First-principles data

## silicon vacancy (V_Si) near the interface of SiO₂ with (001)-oriented Si₀.₇₅Ge₀.₂₅ coherently strained to silicon, 2.0 Å into the Si₀.₇₅Ge₀.₂₅ from interface 2, site bonded to 4 Si
HSE06 results
remark: one site in one model; the defect moves or rebonds away from this site
total spin moment in charge state -2: 0.00 μ_B
minimum Si–Si distance across the vacancy (q = -2): 2.39 Å

## free-standing MoSi₂N₄ monolayer with In at the Si site
HSE06 results
remark: such sites, shapes and spins missed their lab check
total magnetic moment (spin only) in charge state -2: 1 μ_B
In–N bond length to the nearest neighbor (q = -2): 2.12 Å
net Bader charge of In in the -2 charge state: 1.16 e

## Nb on Mo's site beside O on S's site in free-standing monolayer 2H-MoS2
HSE06 results
remark: the spin is unsure; such sites, shapes and spins missed their lab check
total magnetic moment (spin only) in charge state +1: 2 μ_B

## oxygen-vacancy–nitrogen complex near the interface of an amorphous HfO₂ film on amorphous In₃GaZn₂O₈, at a depth of 6.4 Å in amorphous In₃GaZn₂O₈ from interface 1
HSE06 results
remark: one site in one model
total spin moment in charge state +2: 1 μ_B
d_min of the N atom (bond to O, q = +2): 1.329 Å
IAO partial charge on N (charge state +2): -0.30 e
largest local magnetic moment by Hirshfeld analysis, on N, charge state +2: 0.60 μ_B

## Al adatom on a freestanding 2H-MoSe₂ monolayer
HSE06 results
remark: such sites, shapes and spins missed their lab check
total magnetic moment (spin only) in charge state +1: 0.0 μ_B
Al–Se bond length to the nearest neighbor (q = +1): 2.74 Å
out-of-plane height of Al above the monolayer's outer atomic plane in the +1 charge state: 1.93 Å
net Bader charge of Al in the +1 charge state: 0.90 e
total magnetic moment (spin only) in charge state 0: 1 μ_B
Al–Se bond length to the nearest neighbor (q = 0): 2.68 Å

## N-for-S substitution in suspended single-layer penta-PdS₂
HSE06 results
remark: such sites, shapes and spins missed their lab check
total magnetic moment (spin only) in charge state -1: 0.0 μ_B
N–S bond length to the nearest neighbor (q = -1): 1.66 Å
net Bader charge of N in the -1 charge state: -1.11 e

## O vacancy near the interface of orthorhombic Hf₀.₅Zr₀.₅O₂(100) on amorphous SiO₂, 4.5 Å into orthorhombic Hf₀.₅Zr₀.₅O₂ from interface 2, site bonded to 1 Hf + 2 Zr
HSE06 results
remark: one site in one model
total spin moment in charge state -1: 1 μ_B
shortest distance between neighbouring atoms across the vacancy, Hf-Zr, charge state -1: 3.40 Å
largest local magnetic moment by Hirshfeld analysis, on Zr, charge state -1: 0.38 μ_B

## Sn on Se's site in free-standing monolayer InSe
HSE06 results
remark: such sites, shapes and spins missed their lab check
total magnetic moment (spin only) in charge state -2: 0.0 μ_B
Sn–In bond length to the nearest neighbor (q = -2): 2.82 Å
net Bader charge of Sn in the -2 charge state: -0.05 e

## oxygen-vacancy–nitrogen complex near the interface of an amorphous SiO₂ film on amorphous InGaZnO₄, at a depth of 0.8 Å in amorphous InGaZnO₄ from interface 1
HSE06 results
remark: one site in one model
total spin moment in charge state +1: 0.00 μ_B
d_min of the N atom (bond to O, q = +1): 1.515 Å
IAO partial charge on N (charge state +1): -0.60 e

## silicon dangling bond with back bonds to two silicon atoms and one oxygen atom near the interface of HfO₂/nitrided SiO₂ on (001) silicon, 0.4 Å below the upper SiO₂/Si(001) interface (interface 1), in the Si
HSE06 results
remark: one site in one model
total spin moment in charge state 0: 1 μ_B
d_min of the Si atom (bond to O, q = 0): 1.66 Å
IAO partial charge on Si (charge state 0): 0.55 e
largest local magnetic moment by Hirshfeld analysis, on Si, charge state 0: 0.58 μ_B

## isolated sulfur atom on freestanding graphene with a one-ring, six-atom nanopore whose 6 rim carbons are replaced by nitrogen, at its landing site
HSE06-D3(BJ) on r²SCAN+rVV10 geometries results
remark: the spin state depends on the k-mesh
total spin magnetic moment: 2 μ_B

## tungsten on the nitrogen site in freestanding monolayer h-BN
HSE06 results
remark: the spin is unsure; such sites, shapes and spins missed their lab check
total magnetic moment (spin only) in charge state +1: 0.0 μ_B

## regular Si-Si bond with added H near the interface of nitrided SiO2 on Si(001), 1.2 Å deep in Si, measured from interface 1
HSE06 results
remark: one site in one model
total spin moment in charge state -1: 0.00 μ_B
d_min of the H atom (bond to Si, q = -1): 1.495 Å
IAO partial charge on H (charge state -1): -0.12 e

## Ru_Se defect in a free-standing 2H-WSe₂ monolayer
HSE06 results
remark: such sites, shapes and spins missed their lab check
total magnetic moment (spin only) in charge state +1: 3 μ_B
Ru–W bond length to the nearest neighbor (q = +1): 2.62 Å
net Bader charge of Ru in the +1 charge state: 0.10 e
total magnetic moment (spin only) in charge state 0: 2 μ_B
Ru–W bond length to the nearest neighbor (q = 0): 2.64 Å
net Bader charge of Ru in the 0 charge state: -0.04 e

## V_O near the interfaces of a Hf₀.₅Zr₀.₅O₂/SiO₂ bilayer on Si(001), 0.1 Å into the amorphous Hf0.5Zr0.5O2 from interface 3, the second interface of SiO2 with Hf0.5Zr0.5O2, at a site bonded to 1 Si + 1 Zr
HSE06 results
remark: one site in one model
total spin moment in charge state 0: 0.00 μ_B
shortest distance between neighbouring atoms across the vacancy, Si-Zr, charge state 0: 3.26 Å

## a C vacancy near the interface of SiO2 on the polar faces of 4H-SiC, 1.3 Å into the 4H-SiC from interface 1, the Si face, (0001), of 4H-SiC against SiO2, at a site bonded to 4 Si
HSE06 results
remark: one site in one model
total spin moment in charge state -1: 1 μ_B
minimum Si–Si distance across the vacancy (q = -1): 2.60 Å
largest local magnetic moment by Hirshfeld analysis, on Si, charge state -1: 0.25 μ_B